First-principles data

compound  space group  method  remark  excess enthalpy over a mechanical mixture of I4/m YSc4N5 and I4/m YAl4N5 [meV/atom]
AlSc3YN5  Cm  SevenNet-0 (machine-learned potential)  doubtful: the cell and its end members may not have kept one structure  24.45
Al3ScYN5  Cm  LDA  doubtful: it includes the strain energy of another functional's geometry  45.39